First-principles data

tetragonal YOBr (yttrium oxybromide) (P4/nmm); PBEsol; static permittivity: 13.1